Calculated properties

gallium aluminum phosphide Ga<sub>3</sub>AlP<sub>4</sub> (P-43m, No. 215), point defect Na<sub>Ga</sub>, an ordered alloy | r2SCAN meta-GGA | d<sub>min</sub>(Na–P), q = 0: 2.63 Å | Na displacement from the ideal lattice site, charge state 0: 0.26 Å | d<sub>min</sub>(Na–P), q = -1: 2.59 Å | Na displacement from the ideal lattice site, charge state -1: 0.23 Å | d<sub>min</sub>(Na–P), q = -2: 2.57 Å | Na displacement from the ideal lattice site, charge state -2: 0.02 Å